Computed values

Compound	Symmetry	Case	Functional	one-dimensional root-mean-square displacement of neptunium at 0 K (HSE06) [Å]	one-dimensional root-mean-square displacement of neptunium at 298 K (HSE06) [Å]
Li5NpO6	C2/m	element: Np	harmonic phonons in HSE06 (as a correction to r2SCAN's)	0.026	0.063